{"formula": "SiOCH, modeled as methylated amorphous SiO2 with 2.8 Si-CH3 and 1.4 OH per nm²", "case": "H2 adsorbed on a full inhibitor layer of hexafluoroacetylacetone (enol) (bound by Hhfac + OH* → C5HO2F6* + H2O; 0.7 per nm²), 1.45 nm² cell, gas at 10 Pa", "xc": "transition-state theory on rev-vdW-DF2//r2SCAN+rVV10", "remark": "r2SCAN+rVV10 missed its lab check on layers' densities and losses; one patch of a glass that a learned potential made; the slab may have a lower form", "log10 of the equilibrium fractional coverage by the intact molecule, ignoring reactions (250 °C)": -7.3}
{"formula": "Ti(NH2)F3(ads) → Ti(NH)F3(ads) + H(ads) on TiN(100) with mixed N/Ti termination", "xc": "harmonic transition-state theory on RPBE//rev-vdW-DF2", "log10 of the forward rate constant in s⁻¹ (200 °C)": -1.6, "log10 of the forward rate constant in s⁻¹ (300 °C)": 0.9, "log10 of the forward rate constant in s⁻¹ (400 °C)": 2.6, "log10 of the backward rate constant in s⁻¹ (300 °C, per site at unit coverages)": 7.1}
{"formula": "HCOOH* dissociation into HCO* and OH* on Rh(111) with 6.0 preadsorbed CO per nm²", "case": "1.01 nm² cell", "xc": "rev-vdW-DF2", "remark": "this method missed its lab check on clean surfaces' barriers; the barrier may be too high, as the path starts above the reactants' lowest state; the clean surface's value is doubtful", "energy of the transition state less that on the clean surface, both relative to the gas [eV]": 0.00}
{"formula": "clean (001)-oriented slab of monoclinic HfO2", "case": "etch step Cl2(g) → Cl (on 1 Hf and 1 O) + Cl (on 2 Hf) (Cl2 breaking its Cl-Cl bond), 1.06 nm² cell", "xc": "ωB97M-V//r2SCAN+rVV10", "remark": "not checked against measurements; the surface is metastable, as it has a lower form", "adsorption energy before reaction (negative if bound) [eV]": -0.50, "reaction energy (from the separated reactants to the product) [eV]": -1.87}
{"formula": "amorphous Al2O3 with 7.2 OH per 100 Å² of surface", "case": "reaction MoCl5 → MoCl4* + Cl* at a full inhibitor layer of butylphosphonic acid (bound by BuPO3H2 + OH* → PC4H10O3* + H2O; 5.4 per nm²), 1.11 nm² cell", "xc": "optB88-vdW//r2SCAN+rVV10", "remark": "not checked against measurements; from a constrained structure, not a true saddle; one patch of a glass that a learned potential made; the reference layer relaxed to a lower form; the slab has a lower form", "transition-state energy (relative to the separated reactants) [eV]": 9.20, "activation barrier (from the adsorbed state) [eV]": 9.89, "shift of the transition-state energy by the inhibitor (inhibited less uninhibited surface, each at its best site) [eV]": 10.78}
{"formula": "an isolated pair of neutral Hf and Pt atoms", "case": "lowest electronic state found, spin-unrestricted", "xc": "scalar-relativistic PBE0", "remark": "unlike r2SCAN's", "net number of unpaired spins (0.45 Å apart)": 0.00}
{"formula": "monoclinic HfZrO4", "sg": "Pc", "case": "Mn-on-Hf substitution, an ordered alloy, in its lowest form at each charge", "xc": "HSE06", "remark": "not checked against measurements", "relaxation volume (charge -2, Fermi level at the valence band top) [Å³]": 4.6, "relaxation volume (charge -2, Fermi level at the conduction band bottom) [Å³]": 1.1}
{"formula": "conversion of aqueous [Hg(H2O)6]²⁺ to [Hg(C2H3N3)(OH)(H2O)2]⁺ with uptake of one C2H2N3⁻ and loss of 3 H2O", "case": "ligand, in any protonation state: 1,2,4-triazole", "xc": "r2SCAN-D4/SMD//B3LYP-D4 with 12 explicit outer waters", "remark": "the same calculation in ωB97M-V/SMD missed its lab check; the method's mean absolute error on like measurements is 1.9 log units", "log10 of the binding constant at 25 °C": 12.4}
{"formula": "the gas-phase ligand exchange IrCl3 + Zn(C2H5)2 → Ir(C2H5)Cl2 + Zn(C2H5)Cl", "xc": "transition-state theory with Eckart tunneling on r2SCAN-D4//ωB97X-D3(BJ)", "remark": "not checked against measurements; overstated, as the saddle lies below the reactants; strong spin-orbit coupling is left out", "log10 of the rate constant in cm³ molecule⁻¹ s⁻¹ (100 °C, high-pressure limit)": -9.6, "log10 of the rate constant in cm³ molecule⁻¹ s⁻¹ (200 °C, high-pressure limit)": -9.8, "log10 of the rate constant in cm³ molecule⁻¹ s⁻¹ (300 °C, high-pressure limit)": -10.5, "log10 of the rate constant in cm³ molecule⁻¹ s⁻¹ (400 °C, high-pressure limit)": -11.2}
{"formula": "Mg-doped rutile TiO2 with 1 Mg replacing Ti and 1 O vacancy per 8 formula units", "case": "lowest arrangement found, (001) film at 0% biaxial strain, space group Cm, the ideal rutile cell's axes a ≤ b", "xc": "LDA", "remark": "the same calculation in PBEsol on the r2SCAN+rVV10 structure missed its lab check", "optical permittivity along a": 6.10, "optical permittivity along b": 6.10, "optical permittivity along c": 6.91}
{"formula": "Zn-Zr co-doped h-BN-like GaN (8.33% Zn, 8.33% Zr of cation sites), constrained to be planar", "case": "stress-free, one quasi-random Ga40Zn4Zr4N48 cell", "xc": "PBEsol", "remark": "not checked against measurements", "energy relative to the wurtzite phase [meV per formula unit]": 341.6}
{"formula": "the gas-phase dissociation HfCl(NH3) → Hf(NH3) + Cl", "xc": "B2GP-PLYP-D3(BJ)//ωB97X-D3(BJ)", "remark": "not checked against measurements", "bond dissociation energy at 0 K [eV]": 5.66}
{"formula": "amorphous Ga-Zn oxide (Ga:Zn = 1:1)", "case": "O atom (bonded to 2 Ga and 1 Zn at 1.83 to 1.98 Å), defect-free, quenched sample 2", "xc": "HSE06 on r2SCAN geometries", "remark": "such values missed their lab check; a learned potential made the glass", "quadrupole coupling C_Q of ¹⁷O [MHz]": 4.04}
{"formula": "GaAl7N8", "sg": "Cm", "case": "Co on Ga's site, an ordered alloy", "xc": "DD-RSH-CAM", "distance from the Co atom to its nearest neighbour, N (charge +1) [Å]": 1.88, "displacement of the Co atom from the lattice site (charge +1) [Å]": 0.02, "distance from the Co atom to its nearest neighbour, N (charge 0) [Å]": 1.93, "displacement of the Co atom from the lattice site (charge 0) [Å]": 0.03, "distance from the Co atom to its nearest neighbour, N (charge -1) [Å]": 2.03, "displacement of the Co atom from the lattice site (charge -1) [Å]": 0.00}
{"formula": "O_3≡Si• defect near the interface of SiO2 on the polar faces of 4H-SiC", "case": "4.6 Å into the amorphous SiO2 from interface 1, the Si face, (0001), of 4H-SiC against SiO2, total charge 0, reaction: Si-Cl + H2O → Si-OH + HCl", "xc": "HISS", "remark": "one path at one site in one model; the bonds that change differ from those named; an end point may not be fully relaxed; the path dips below its end; the products have a lower arrangement; not checked against measurements", "energy of the final state relative to the neutral passivated site alone and H2O in the gas [eV]": -0.07}
{"formula": "gas-phase reaction Si(iPr)4 → SiH(iPr)3 + propene", "xc": "PBE0-D3(BJ)", "magnitude of the transition state's imaginary frequency [cm-1]": 856, "C-H distance in the transition state (breaking bond) [Å]": 1.479, "Si-C distance in the transition state (breaking bond) [Å]": 2.382, "Si-H distance in the transition state (forming bond) [Å]": 1.629}